Compound, Symmetry, System, measured, Functional, Remark, Ionization energy [eV]
silver indium diselenide (010), Pna2₁, 17.1-Å-thick slab, -, LAK, -, 5.79
Ba₂SeTe (110), P4/mmm, 6.8-Å-thick slab, -, HISS+SOC, -, 4.86
BiLi₂RbCl₆ (112̄0), R3̄, 13.1-Å-thick slab, -, r²SCAN, "doubtful: the cells may differ in a second way, such as a distortion that only some of them made, so their differences needn't come from the stated change", 7.15
alpha-magnesium sesquicarbide (100), -, 10.5-Å-thick slab, -, TASK, -, 4.62
BeK₂Rb₂As₂ (112̄0), R3̄m, 14.2-Å-thick slab, -, r²SCAN, -, 2.68
AgScP₂Se₆, P3̄1c, "nanosheet, layer count 2", -, r2SCAN+D3(BJ), -, 5.91
Ba2MgAsSb, -, "(100) film, about 10 Å thick (on the ordered crystal's own axes)", -, DFT-LDA, -, 3.74
In2S2Se, R-3m, "sheet, 2 layers", -, DFT-LDA, "doubtful: the cells may differ in a second way, such as a distortion that only some of them made, so their differences needn't come from the stated change", 6.38
CoVAs, -, "(110)-oriented film, around 8 Å in thickness, indices relative to the ordered structure's axes, outermost Co exchanged for Ir", -, HSE, -, 5.25
CrRbSe₂ (112̄0), P3̄m1, 5.7-Å-thick slab, -, mBEEF, -, 3.77
NaIn2I3, Immm, "(001) surface, 21.5 Å film", -, TM, -, 4.91
PdCsCl₃ (010), Ibam, 13.6-Å-thick slab, -, HSE, -, 6.74
ZrSnS₃ (010), Pnma, 7.4-Å-thick slab, -, HSE, -, 6.50
copper indium sulfide (010), Pnma, 9.5-Å-thick slab, CuInS2 (I-42d): ionisation energy 5.05 eV, BLYP, -, 4.90
HfSn₂SiO₆, R3, "nanosheet, layer count 3", -, HSEsol, doubtful, 5.09
In₂ZnGeN₄ (100), I4̄2m, 9.5-Å-thick slab, -, HISS, -, 6.63
lithium peroxide (112̄0), P6̄m2, 9.3-Å-thick slab, -, DFT-LDA, -, 4.05
AlGaS₃, -, "neutral vacant sulfur site (Va_S) (next to 2 Al and 1 Ga) in a sheet, 20-atom simulation cell", -, HSE12s, doubtful, 6.41
InGaSeTe, P63mc, "sheet, 2 layers", -, HSE06+D3, doubtful, 6.11
ZrNH (110), F4̄3m, 8.8-Å-thick slab, -, r2SCAN+SOC, -, 4.58
ZnTlLiSe₂ (010), C2/m, 4.1-Å-thick slab, -, DFT-LDA, -, 5.25
CaSr₄O₅ (001), I4/m, 10.1-Å-thick slab, -, DFT-LDA, -, 4.02
RbPS3, Immm, "(110) surface, 16.1 Å film", -, r2SCAN+D3(BJ), -, 5.33
YBiV2O8, I-4m2, "(100) surface, 10.8 Å film", -, GGA-PBEsol, -, 7.22
ZrS₂I₂, -, nanosheet, -, r2SCAN+D3(BJ), -, 6.37
Bi₂SrLi₄ (112̄0), R3̄m, 4.8-Å-thick slab, -, r²SCAN, -, 3.49
YLi₂RbCl₆ (112̄0), R3̄, 13.0-Å-thick slab, -, HISS, -, 8.76
NaLiBe2P2, P-3m1, "(11-20) surface, 3.6 Å film", -, HSEsol, -, 4.63
KH2MnPO5, Pmn21, "(100) surface, 11.3 Å film", -, rSCAN, not the ground state, 4.65
CdTl₂GeS₄ (100), I4̄2m, 7.7-Å-thick slab, -, GGA-PBEsol, -, 6.03
magnesium cyanamide (112̄0), R3̄m, 9.8-Å-thick slab, -, MGGAC, -, 5.85
Ga₂SeS, Pmn2₁, "nanosheet, layer count 2", -, sX-LDA, -, 6.27